DFT results

Compound & Symmetry & Method & Reciprocal of the direction-averaged inverse hole effective mass [m0] \\
\hline
HgZn5S6 & P3m1 & PBE+D3 & 0.519 \\